Simulation summary

Crystal & Symmetry & Theory & Remark & Energy of mixing from In2GaP3 and In2GaSb3 in the P-4m2 structure [meV/atom] \\
\hline
In$_8$Ga$_4$Sb$_5$P$_7$ & C2 & HSE06 & doubtful: it includes the strain energy of another functional's geometry & 50.94 \\